Simulation summary

hexagonal BaPdP (P-6m2, #187), neutral V_Pd, 24 atoms/cell / HLE17 (remark: doubtful) / density of states within about 0.4 eV of the Fermi level: 0.492 states/eV per atom
rhombohedral Hf5NbN6 (R32, #155), neutral Nb_Hf (site 2 of 2), 48 atoms/cell / r2SCAN+rVV10 / density of states within about 0.4 eV of the Fermi level: 0.285 states/eV per atom
layered perovskite SRO214 / r²SCAN / density of states within about 0.4 eV of the Fermi level: 0.463 states/eV per atom
tetragonal CsCo2Se2 (I4/mmm, #139), Zn_Co, 25% Zn doping / r²SCAN / density of states within about 0.4 eV of the Fermi level: 0.260 states/eV per atom / spin polarisation near the Fermi level: -99.80 % / net spin moment of the cell: 7 μB / largest spin moment on one atom: 2.173 μB
tetragonal Mg2Sc2Au3Zn (P-4m2, #115), neutral Au_Zn, 32 atoms/cell / BEEF-vdW / density of states within about 0.4 eV of the Fermi level: 0.528 states/eV per atom
tetragonal ordered ScP0.5Sb0.5 (P4/mmm, #123) / mBEEF / density of states within about 0.4 eV of the Fermi level: 0.125 states/eV per atom
Cu5AlP (P4/mmm), Te substituting for P, 1 in 4 / r2SCAN+SOC / density of states within about 0.4 eV of the Fermi level: 0.310 states/eV per atom
Sc9ZrIn2 (P4/mmm) / HISS / density of states within about 0.4 eV of the Fermi level: 0.920 states/eV per atom
cubic columbium carbide / PBEsol / density of states within about 0.4 eV of the Fermi level: 0.363 states/eV per atom
Ba2AuCuAs2 (P-6m2), Pb substituting for Cu, 1 in 4 / r²SCAN / density of states within about 0.4 eV of the Fermi level: 0.222 states/eV per atom
Pd12AuIn3 (P4/mmm), neutral Pd vacancy (site 5 of 5), 32-atom cell / PBEsol / density of states within about 0.4 eV of the Fermi level: 0.783 states/eV per atom
hexagonal Mg14NbBi (P-6m2, #187) / OFR2 / density of states within about 0.4 eV of the Fermi level: 0.497 states/eV per atom
orthorhombic UNi2As2 (Cmme, #67) / vdW-DF2 / density of states within about 0.4 eV of the Fermi level: 1.190 states/eV per atom / spin polarisation near the Fermi level: 59.40 % / largest spin moment on one atom: 2.138 μB
Sc2PAs (P4/mmm), Sn substituting for As, 1 in 8 / HSE06 / density of states within about 0.4 eV of the Fermi level: 0.165 states/eV per atom
monoclinic Ti3W5 (C2/m, #12), neutral V_W (next to 2 Ti and 6 W), 24 atoms/cell / r2SCAN+SOC / density of states within about 0.4 eV of the Fermi level: 0.976 states/eV per atom
cubic Laves phase TaCr2, Mo_Ta, 25% Mo doping / HISS / density of states within about 0.4 eV of the Fermi level: 0.657 states/eV per atom
tetragonal Hf2GeAs3 (P-4m2, #115), neutral Ge_As (8-fold site), 24 atoms/cell / PBEsol / density of states within about 0.4 eV of the Fermi level: 0.298 states/eV per atom
tetragonal Zr4GaSb (P4/mcc, #124), Al_Ga, 1 in every 4 substituted / HSE06 / density of states within about 0.4 eV of the Fermi level: 0.502 states/eV per atom
Ti3CuZn2 (P4/mmm), neutral H interstitial, 24-atom cell / PBEsol / density of states within about 0.4 eV of the Fermi level: 1.038 states/eV per atom
trigonal Hf2CoCu3Al2 (P3m1, #156) / HSE06 / density of states within about 0.4 eV of the Fermi level: 0.383 states/eV per atom
trigonal Ta4Nb4CN3 (P3m1, #156), neutral V_N (site 1 of 3), 48 atoms/cell / PBEsol / density of states within about 0.4 eV of the Fermi level: 0.470 states/eV per atom
tetragonal VAu15Cu16 (I4/mmm, #139) / PBEsol / density of states within about 0.4 eV of the Fermi level: 0.371 states/eV per atom / spin polarisation near the Fermi level: 10.37 % / largest spin moment on one atom: 2.017 μB
tetragonal CeCoGe3 (I4mm, #107), Zr_Ce, 1 in every 5 substituted / PBEsol / density of states within about 0.4 eV of the Fermi level: 1.765 states/eV per atom
tetragonal Sr2Ir2GaGe (P4mm, #99) / r²SCAN / density of states within about 0.4 eV of the Fermi level: 0.459 states/eV per atom